First-principles data

| formula | space group | functional | energy of formation [eV per atom] |
|---|---|---|---|
| Li9Si4 | P6_3/mmc, #194 | MACE-MPA-0 (machine-learned potential) | -0.2 |
| Au2SiP2 | Cmcm | GGA-PBE | 0.1 |